DFT results

Q: What does PBEsol+DMFT give for ordered Mn3Si1.5Ge0.5 [R3m] (external pressure of 12 GPa)?
A: The largest paramagnetic-state d-shell local moment at long times is 0.808 μ_B, the largest instantaneous d-shell moment m_inst is 2.055 μ_B and the mass enhancement factor is 2.045.

Q: What does PBEsol+DMFT give for VNa2KSe4 [I-42m]?
A: The largest paramagnetic-state d-shell local moment at long times is 0.066 μ_B and the largest instantaneous d-shell moment m_inst is 1.711 μ_B.

Q: What does PBEsol+DMFT give for MnMgSe2 [P4/mmm] (external pressure of 2.5 GPa) (remark: not the ground state)?
A: The largest paramagnetic-state d-shell local moment at long times is 4.440 μ_B and the largest instantaneous d-shell moment m_inst is 4.488 μ_B.

Task: estimate the PBEsol+DMFT result for MnMg3O4 [Cmmm] (at the lattice parameters of Mg3CuO4).
Answer: largest paramagnetic-state d-shell local moment at long times 4.825 μ_B and largest instantaneous d-shell moment m_inst 4.842 μ_B

Q: What does PBEsol+DMFT give for orthorhombic VCaO3 [Pnma]?
A: The largest paramagnetic-state d-shell local moment at long times is 0.410 μ_B, the largest instantaneous d-shell moment m_inst is 1.573 μ_B and the mass enhancement factor is 1.648.

Q: What does PBEsol+DMFT give for D019 Fe3Ge?
A: The largest paramagnetic-state d-shell local moment at long times is 1.332 μ_B, the largest instantaneous d-shell moment m_inst is 2.114 μ_B and the mass enhancement factor is 3.350.

Q: What does PBEsol+DMFT give for L12 Pd3Fe [Pm-3m]?
A: The largest paramagnetic-state d-shell local moment at long times is 3.015 μ_B and the largest instantaneous d-shell moment m_inst is 3.119 μ_B.

Q: What does PBEsol+DMFT give for Ga3Co4Mn [P4/mmm]?
A: The largest paramagnetic-state d-shell local moment at long times is 3.278 μ_B and the largest instantaneous d-shell moment m_inst is 3.494 μ_B.